Calculated properties

| formula | symmetry | system | method | result |
|---|---|---|---|---|
| Ag2CuAlSe4 | I-4, No. 82 | +3.6% uniaxial strain along [001] | DFT-PBEsol | theoretical energy gap 0.00 eV |
| EuPtGe3 | I4mm, No. 107 | +2.25% shear strain between [100] and [001] | DFT-PBEsol | density of states N(E) averaged over approximately E_F ± 0.2 eV 0.786 states/eV per atom; spin polarization around the Fermi energy 59.04 %; largest local magnetic moment (spin contribution) 6.517 Bohr magnetons; elastic strain energy 1.148 meV/atom; shear stress σ_s 0.826 GPa |
| C (carbon) | C2/m, No. 12 | - | DFT-r2SCAN | minimum first-shell distance around C 1.519 Å; largest C–ligand distance in the first coordination shell 1.586 Å |
| K2SiAsP | Ima2 | - | PBEsol+D3 | direction-averaged hole mass m_h (harmonic mean) 0.866 m_e |